compound	symmetry	theory	remark	ΔH_mix relative to GaIn₃O₆ (R3) and GaLu₃O₆ (R3) [meV per atom]
GaLuIn₂O₆	R3, no. 146	PBE0	doubtful: it includes the strain energy of another functional's geometry	4.562